Crystal; System; Method; Remark; Result
Cl at the Σ9 (114)[1-10] symmetric tilt grain boundary in fcc Rh; one solute atom per 1.23 nm²; r²SCAN; "not checked against measurements; the host has moments that may be an artifact; the fracture surfaces are metastable"; FS segregation energy with the solute staying at the site exposed by cleavage, substitutional site in bulk Rh as zero (negative = bound) -4.07 eV
Si at the Rh/TaN coincidence phase boundary, (111) plane of Rh against the Ta-terminated (0001) plane of WC-type TaN; 1 solute per 1.00 nm², 16:13 surface unit cell match, twist angle 13.9°, TaN strain 1.5% and 1.5%; r²SCAN; "not checked against measurements; an idealized interface, with no sites tried inside the TaN; the host has moments that may be an artifact; the conductor would break within itself first"; surface segregation energy, substitutional solute in bulk Rh to the Rh fracture surface, negative if bound -0.62 eV